* an uncharged 180° domain wall in an SnS-type monolayer of SnGeSe2 (Ge and Se above, Sn and Se below), started on a row with a lower metal, two walls per 10 cells: GGA-PBEsol (remark: not checked against measurements; the wall may be at a saddle, and functionals differ widely) wall energy (negative if stripes are preferred) 29.81 meV/Å, wall width (from the steepest gradient between rows) 6.4 Å, peak polar displacement between the walls as a share of the uniform layer's 0.98